Calculated properties

When NbTaHfO7 [P1] (ISPIN = 1) is calculated with r2SCAN+rVV10, the formation energy from the elements is -3.26 eV/atom.
We ran PBE0 on AuRbF4 [I4/mcm] and found that its formation energy from the elements is -1.85 eV/atom.